Calculated properties

1. trigonal Pb3SSe2 [P-3m1]: DFT (PBEsol) formation enthalpy -0.54 eV per atom
2. tetragonal K2PdCl4 [P4/mmm], -0.75% biaxial strain in the (001) plane: r2SCAN meta-GGA E_strained − E_unstrained 0.512 meV atom⁻¹, avg. in-plane stress (+ = tension) -0.263 GPa
3. MgO [Fm-3m], -2.4% uniaxial strain along [111]: PBE+D3(BJ) calculated E_g^dir 5.133 eV [experiment: unstrained MgO (rock salt, Fm-3m): band gap 7.7 eV]
4. CuSnO2, two-dimensional structure, +1.5% biaxial strain in its plane: r2SCAN meta-GGA average in-plane stress σ_2D (+ tensile, − compressive) 1.647 N/m
5. orthorhombic TiSnAs2Se2 [Imm2], on the lattice of TiSnAs2Te2: DFT (PBE) ⟨d_NN⟩ 2.591 Å, avg. 1NN shell distance (Se site) 3.199 Å
6. orthorhombic NbW6 [Fmmm]: r2SCAN meta-GGA (remark: doubtful: it includes the strain energy of another functional's geometry) formation enthalpy -0.02 eV per atom
7. orthorhombic Sb3AlAs4 [Pmm2]: r2SCAN meta-GGA (remark: doubtful: it includes the strain energy of another functional's geometry) formation enthalpy -0.03 eV per atom
8. tetragonal CoCuAl2 [P4/mmm], at 10 GPa: PET-OMat-S (machine-learned potential) volume 11.7 Å^3/atom